compound	symmetry	system	functional	remark	result
K2AgFeF6	Fm-3m, #225	-	DFT (r2SCAN)	not the ground state	largest local magnetic moment (spin contribution) 4.234 μ_B
Pd3Cu3Sn2	R-3m	at 16 GPa	DFT (r2SCAN)	-	ΔV/V0 -8.252 %
Ga4Te2SeS	P3m1, #156	-	GW (G₀W₀@PBEsol)	-	theoretical lowest direct band-gap energy E_dir 0.434 eV
HgSbTe2	P-6m2, #187	-	SevenNet-0 (machine-learned potential)	-	ΔHf -0.06 eV per atom